First-principles data

Zr2Ag3PdSn2 (Pn-3m) by mBEEF (remark: doubtful: the cell and its end members may not have kept one structure) => energy relative to the composition-weighted average of ZrPd2Sn and ZrAg2Sn in their Fm-3m forms -8.208 meV atom⁻¹
MnPd14Cu (P4/mmm), Pt-for-Pd substitution (site 4 of 5), 1 out of 28 by N12 => density of states within about 0.4 eV of the Fermi energy 1.410 states/eV per atom, spin polarization P close to the Fermi level 3.60 %, total spin moment m_s of the cell 11.47 μB, maximum spin magnetic moment on a single atom 3.796 μB
Y3PtZn2(11-20) slab (P-3m1), film thickness 9.8 Å by GGA-PBEsol => work function 3.5 eV
LaMn2SiN(100) slab (Cmcm), film thickness 3.8 Å by N12 (remark: not the ground state; doubtful: it includes the strain energy of another functional's geometry) => surface energy γ 2.0 J m⁻²